First-principles data

trigonal KCdAsCl6 (space group P312, No. 149)
functional: r2SCAN+rVV10
volume: 28.2 Å³ per atom

monoclinic TiAu6Al (space group C2/m, No. 12)
functional: r2SCAN meta-GGA
volume: 16.8 Å³ per atom

orthorhombic Nb12InSn3 (space group Pmmm, No. 47)
functional: r2SCAN meta-GGA
volume: 18.7 Å³ per atom

monoclinic PdPt2Ge4 (space group C2/m, No. 12)
functional: r2SCAN meta-GGA
volume: 17.3 Å³ per atom

orthorhombic Ce2SnS5 (space group Pbam, No. 55)
functional: r2SCAN meta-GGA
volume: 22.2 Å³ per atom

trigonal TlCdNpCl6 (space group P-31c, No. 163)
functional: r2SCAN+rVV10
volume: 31.2 Å³ per atom

tetragonal Na3PdH5 (space group P4/mbm, No. 127)
functional: r2SCAN meta-GGA
volume: 12.1 Å³ per atom

cubic YCu4In (space group F-43m, No. 216)
functional: r2SCAN meta-GGA
volume: 15.4 Å³ per atom